{"compound": "Cu2CdGeO4", "space_group": "P2/c", "system": "(12-1) surface", "method": "DFT (r2SCAN)", "γ_surf [J/m^2]": 0.76}
{"compound": "Ti2O3 (titanium(III) oxide)", "space_group": "#9", "measured": "Ti2O3 (corundum, R-3c): band gap 0.2 eV (approximate, semiconducting phase below 390 K)", "method": "r2SCAN+U", "computed VBM–CBM gap [eV]": 1.04}
{"compound": "Cu2TaPdTe4(001)", "space_group": "#111", "method": "DFT (r2SCAN)", "γ_surf [J/m^2]": 0.41}
{"compound": "KCuZrTeSe2", "space_group": "#63", "method": "DFT (r2SCAN)", "volume per atom [Å^3/atom]": 27.1}
{"compound": "Ca2Sn5Te8(001)", "space_group": "#123", "method": "r2SCAN+rVV10", "E_vac − E_F [eV]": 5.11}
{"compound": "Co3NiAlSi3", "space_group": "#1", "method": "DFT (r2SCAN)", "formation enthalpy [eV per atom]": -0.51}
{"compound": "SbTe5", "space_group": "C2", "method": "r2SCAN+D4", "density ρ [g/cm³]": 5.99, "formation energy with respect to competing phases [meV atom⁻¹]": 31}
{"compound": "BeAl10Si5C4N12", "space_group": "P3m1", "system": "Mg on Al's site", "method": "the study of a defect (r2SCAN, against HSE06's band edges, with one trapped carrier's self-interaction removed)", "mid-gap defect formation energy in the most favourable chemical-potential limit [eV]": 0.41}
{"compound": "SrAg2GeS4", "space_group": "#121", "method": "HSE06+D3", "formation enthalpy [eV per atom]": -0.89}
{"compound": "Ir5Si4", "space_group": "R-3m", "method": "DFT (r2SCAN)", "formation enthalpy [eV per atom]": -0.49}
{"compound": "TiTaB3", "space_group": "Cmcm", "method": "DFT (r2SCAN)", "density ρ [g/cm³]": 9.02, "formation energy with respect to competing phases [meV atom⁻¹]": 16, "cohesive energy (E_coh) [eV per atom]": 7.22, "density of states at the Fermi level [per eV per atom]": 0.15}
{"compound": "Ca2LuSbO6", "space_group": "#14", "system": "neutral vacancy on the O sublattice (V_{O}), O-rich", "method": "DFT (r2SCAN)", "ΔE_f [eV]": 4.78}